Calculated properties

Q: What does r2SCAN+rVV10 give for C13H7NF4 (011) (P-1)?
A: The surface energy γ is 0.11 J m-2.

Task: estimate the r2SCAN+U result for the (140) surface of bridgmanite (MgSiO3) (Pnma).
Answer: surface energy γ 1.16 J m-2

Task: estimate the r²SCAN result for CaP2 (100) (Pna21).
Answer: surface energy γ 0.30 J m-2

Q: What does r²SCAN give for InYS3 (101) (Pnma)?
A: The surface energy γ is 0.64 J m-2.

Q: What does r²SCAN give for the (151) surface of V2RuB2 (Cmmm)?
A: The surface energy γ is 3.46 J m-2.

Experimentally, GaP (F-43m) has a surface energy of 1.5 J/m² (single crystal, (110) face, indentation bend fracture).
Task: estimate the r²SCAN result for rock-salt GaP (331).
Answer: surface energy γ 0.05 J m-2

Q: What does r²SCAN give for CoMn3Si4 (11-20) (R3)?
A: The surface energy γ is 1.75 J m-2.

Q: What does r²SCAN give for Ga2Mn (101) (P4/mmm)?
A: The surface energy γ is 1.05 J m-2.